mBJ predicts that Al2Cs2As2S (C2/m) (on the lattice of Cs2Al2P2S) has a calculated energy band gap of 2.36 eV.